DFT results

Within LDA, CdHg4Se5 (space group I-4) is found to have an elastic stiffness c44 of 22.70 GPa, a Poisson's ratio (Voigt–Reuss–Hill average) of 0.402, a longitudinal sound speed in the polycrystalline material of 3.353 km s⁻¹, a speed of sound (shear waves, polycrystal) of 1.358 km s⁻¹ and a Debye temperature from elastic constants of 151.7 K.
Within MACE-MPA-0 (machine-learned potential), Mn2Ir4GaAl (space group P4/mmm) is found to have an elastic stiffness c44 of 137.3 GPa, a Poisson's ratio (Voigt–Reuss–Hill average) of 0.356, a longitudinal sound speed in the polycrystalline material of 4.884 km s⁻¹, a speed of sound (shear waves, polycrystal) of 2.309 km s⁻¹ and a Debye temperature from elastic constants of 321.3 K.
Within PET-OMat-S (machine-learned potential), trigonal Al3Cu5 (space group P3m1) is found to have an elastic stiffness c44 of 38.99 GPa, a Poisson's ratio (Voigt–Reuss–Hill average) of 0.351, a longitudinal sound speed in the polycrystalline material of 5.172 km s⁻¹, a speed of sound (shear waves, polycrystal) of 2.477 km s⁻¹ and a Debye temperature from elastic constants of 350.2 K.
tetragonal CdPb6Te7 (space group I4/mmm) was studied in PET-OMat-S (machine-learned potential), where its elastic stiffness c44 equals 9.51 GPa, its Poisson's ratio (Voigt–Reuss–Hill average) equals 0.299, its longitudinal sound speed in the polycrystalline material equals 2.813 km s⁻¹, its speed of sound (shear waves, polycrystal) equals 1.506 km s⁻¹ and its Debye temperature from elastic constants equals 153.7 K.
tetragonal GaCuSeS (space group P-4) was studied in PET-MAD-S 1.6 (machine-learned potential), where its elastic stiffness c44 equals 43.10 GPa, its Poisson's ratio (Voigt–Reuss–Hill average) equals 0.307, its longitudinal sound speed in the polycrystalline material equals 4.726 km s⁻¹, its speed of sound (shear waves, polycrystal) equals 2.495 km s⁻¹ and its Debye temperature from elastic constants equals 304.9 K.
ZrPtGe2 (space group P4/nmm) was studied in MACE-MPA-0 (machine-learned potential), where its elastic stiffness c44 equals 81.88 GPa, its Poisson's ratio (Voigt–Reuss–Hill average) equals 0.271, its longitudinal sound speed in the polycrystalline material equals 4.824 km s⁻¹, its speed of sound (shear waves, polycrystal) equals 2.704 km s⁻¹ and its Debye temperature from elastic constants equals 344.1 K.
Within MACE-MPA-0 (machine-learned potential), tetragonal CuZrGe (space group P4/nmm) is found to have an elastic stiffness c44 of 65.24 GPa, a Poisson's ratio (Voigt–Reuss–Hill average) of 0.270, a longitudinal sound speed in the polycrystalline material of 5.109 km s⁻¹, a speed of sound (shear waves, polycrystal) of 2.870 km s⁻¹ and a Debye temperature from elastic constants of 373.0 K.
Within PBEsol, tetragonal MoW2Si2 (space group P4/mbm) is found to have an elastic stiffness c44 of 171.5 GPa, a Poisson's ratio (Voigt–Reuss–Hill average) of 0.333, a longitudinal sound speed in the polycrystalline material of 5.637 km s⁻¹, a speed of sound (shear waves, polycrystal) of 2.824 km s⁻¹ and a Debye temperature from elastic constants of 389.7 K.
CsKNaP (space group P-3m1) was studied in SevenNet-l3i5 (machine-learned potential), where its elastic stiffness c44 equals 9.91 GPa, its Poisson's ratio (Voigt–Reuss–Hill average) equals 0.257, its longitudinal sound speed in the polycrystalline material equals 3.360 km s⁻¹, its speed of sound (shear waves, polycrystal) equals 1.923 km s⁻¹ and its Debye temperature from elastic constants equals 194.5 K.
Within MACE-MPA-0 (machine-learned potential), rhombohedral Ga5N2PAs2 (space group R3m) is found to have an elastic stiffness c44 of 34.77 GPa, a Poisson's ratio (Voigt–Reuss–Hill average) of 0.315, a Vickers hardness predicted by an empirical model of 5.316 GPa, a longitudinal sound speed in the polycrystalline material of 5.056 km s⁻¹, a speed of sound (shear waves, polycrystal) of 2.627 km s⁻¹ and a Debye temperature from elastic constants of 333.1 K.
Within PET-OMat-S (machine-learned potential), trigonal Hg6Mg2S5Se3 (space group P3m1) is found to have an elastic stiffness c44 of 14.59 GPa, a Poisson's ratio (Voigt–Reuss–Hill average) of 0.344, a longitudinal sound speed in the polycrystalline material of 3.308 km s⁻¹, a speed of sound (shear waves, polycrystal) of 1.613 km s⁻¹ and a Debye temperature from elastic constants of 179.1 K.
tetragonal Au3Pd4Cr (space group I4/mmm) was studied in PET-OMat-S (machine-learned potential), where its elastic stiffness c44 equals 67.82 GPa, its Poisson's ratio (Voigt–Reuss–Hill average) equals 0.359, its longitudinal sound speed in the polycrystalline material equals 3.768 km s⁻¹, its speed of sound (shear waves, polycrystal) equals 1.768 km s⁻¹ and its Debye temperature from elastic constants equals 234.5 K.